DFT results

A neutral Te vacancy (site 3 of 3) in Hf2Zr2S5Te3 in P1 (24-atom cell, from the pure elements) was studied in r²SCAN+rVV10+SOC (remark: doubtful: it includes the strain energy of another functional's geometry), where its defect formation enthalpy ΔHf equals 3.15 eV.